DFT results

Rb2Cu2SiSe4 (C222)
functional: r2SCAN+rVV10
cell volume per atom: 25.6 Å3/atom